DFT results

compound & case & functional & remark & segregation energy, E$_{seg}$, with the solute at an interstitial site in bulk NiSi$_2$ as reference (negative for attraction) [eV] \\
\hline
interstitial hydrogen at the (113)[1$\bar{1}$0] Σ11 symmetric tilt grain boundary of fluorite NiSi$_2$ & lowest-energy interstitial site, one solute atom per 0.72 nm² & r²SCAN & not checked against measurements & -1.22 \\